Calculated properties

[DFT (PBEsol)] Zr2TiPt4Si4 (space group No. 71), uniaxial strain ε = -2.4% along [010]: volume per atom = 15.7 Å3/atom